{"formula": "GeH4-adsorbed hydroxylated α-Al2O3 (0001) surface, 15.3 bridging OH groups/nm²", "case": "coverage 0.73 per nm², intact", "xc": "r2SCAN+rVV10", "shortest nonbonded distance from adsorbate Ge to surface O [Å]": 3.10, "largest change in Ge-H bond length on adsorption [Å]": 0.009}